DFT results

trigonal Cu2InScO4 in P-3m1 by PBE+U+D3(BJ) (remark: without LO-TO splitting) => highest phonon wavenumber at q = 0 (without LO–TO splitting) 703 cm-1
Ag2O in Fm-3m, on the lattice of Na2O by PBEsol => density of states at the Fermi level 0.734 states/eV per atom, ⟨vF⟩ 1.002 10⁵ m/s, c11 198.7 GPa, c12 120.7 GPa, c44 -7.70 GPa